Relaxed structures from a DFT study of the aqueous cleavage of the Si-O bond of Si(OH)2-O in the ring Si(OH)2O(SiH2O) (a cluster model of strained SiO2) by OH⁻ with N(CH3)4⁺; 3 further explicit waters, its parts already together

They can include metastable forms and fragments. Learned potentials proposed many of the starting structures.

The reactants' complex (4 C, 23 H, 1 N, 8 O and 2 Si atoms, singlet), relaxed in B3LYP-D4 in a continuum of water:
38
pbc="F F F"
O 0.277 -0.177 2.534
Si -1.091 -0.84 2.149
O -2.258 0.168 1.62
O -1.8 -1.895 3.291
Si -1.7 -3.201 2.252
O -1 -2.202 1.102
O 2.655 -1.031 1.778
C 1.015 0.825 -0.923
N 0.197 0.637 -2.165
C 0.965 -0.198 -3.146
C -1.086 -0.056 -1.819
C -0.106 1.974 -2.772
O 1.495 -2.804 -0.052
O -1.586 2.719 1.057
O 0.764 2.396 2.365
H 1.754 -0.725 2.101
H -2.026 1.113 1.413
H -0.799 -4.27 2.723
H -3.014 -3.735 1.845
H 3.068 -1.457 2.543
H 1.226 -0.16 -0.494
H 0.44 1.433 -0.217
H 1.948 1.333 -1.194
H 1.177 -1.169 -2.683
H 1.9 0.322 -3.388
H 0.354 -0.327 -4.047
H -1.634 0.565 -1.102
H -1.669 -0.188 -2.737
H -0.847 -1.028 -1.373
H -0.665 2.568 -2.04
H -0.705 1.818 -3.677
H 0.842 2.466 -3.02
H 2.021 -2.23 0.55
H 0.578 -2.639 0.249
H -0.705 2.737 1.516
H -2.136 3.36 1.532
H 1.538 2.495 1.791
H 0.611 1.402 2.434

The products' complex (4 C, 23 H, 1 N, 8 O and 2 Si atoms, singlet), relaxed in B3LYP-D4 in a continuum of water:
38
pbc="F F F"
O 0.697 3.026 -1.412
Si 1.529 1.798 -0.716
O 3.086 2.27 -0.545
O 0.895 1.425 0.74
Si 1.149 0.437 2.058
O 2.254 -0.68 1.735
O 2.721 -2.866 3.179
C -2.554 0.928 0.219
N -2.65 -0.132 -0.837
C -4.054 -0.65 -0.899
C -2.273 0.452 -2.166
C -1.716 -1.257 -0.504
O 1.347 0.56 -1.761
O 1.965 -1.803 -0.638
O 4.485 0.408 0.827
H 0.762 3.908 -1.019
H 3.683 1.651 -0.042
H 1.559 1.339 3.172
H -0.181 -0.14 2.39
H 2.539 -2.044 2.638
H -2.846 0.487 1.179
H -1.518 1.281 0.265
H -3.231 1.747 -0.049
H -4.724 0.184 -1.138
H -4.31 -1.078 0.078
H -4.108 -1.419 -1.679
H -1.243 0.818 -2.104
H -2.352 -0.335 -2.926
H -2.962 1.274 -2.392
H -0.694 -0.866 -0.482
H -1.812 -2.029 -1.276
H -1.993 -1.659 0.478
H 1.543 -0.354 -1.417
H 3.691 -0.052 1.241
H 2.064 -1.451 0.3
H 1.207 -2.405 -0.607
H 3.036 -3.518 2.537
H 5.007 0.743 1.571

An intermediate (4 C, 23 H, 1 N, 8 O and 2 Si atoms, singlet), relaxed in B3LYP-D4 in a continuum of water:
38
pbc="F F F"
O 1.503 -2.508 0.407
Si -0.156 -2.346 0.255
O -1.009 -3.662 -0.357
O -1.032 -1.033 0.949
Si -1.192 -1.676 2.487
O -0.386 -3.016 2.039
O -0.054 -1.539 -1.257
C 0.626 2.065 -1.129
N 1.626 2.039 -0.012
C 0.919 1.798 1.288
C 2.346 3.352 0.046
C 2.613 0.936 -0.253
O -2.589 1.013 0.028
O -3.344 -2.908 -1.768
O -2.234 -0.379 -2.396
H 1.756 -2.932 1.24
H -1.234 -4.308 0.329
H -2.614 -1.868 2.859
H -0.527 -0.834 3.509
H -2.555 -3.23 -1.281
H 0.121 1.094 -1.166
H -0.097 2.865 -0.93
H 1.159 2.255 -2.067
H 1.666 1.776 2.09
H 0.206 2.614 1.451
H 0.392 0.84 1.224
H 3.07 3.316 0.868
H 2.86 3.51 -0.91
H 1.609 4.145 0.219
H 3.115 1.122 -1.21
H 2.07 -0.015 -0.283
H 3.34 0.936 0.567
H -3.452 0.862 0.44
H -2.011 0.292 0.381
H -3.083 -2.001 -2.041
H 0.484 -2 -1.916
H -1.403 -0.786 -2.042
H -2.509 0.209 -1.66
